[DD-PBE0 on HSE06 geometries] monoclinic ZrO2, Os-on-Zr substitution, charge 0, spin 1, about C1 symmetry, nucleus: Zr with 7 O at 2.04 to 2.31 Å, 3.41 Å from the atom with the most spin (remark: hardly checked against measurements for such a metal; the isotropic part lacks core polarization): ⁹¹Zr anisotropic hyperfine coupling constant b (A∥ = a + 2b) = -0.58 MHz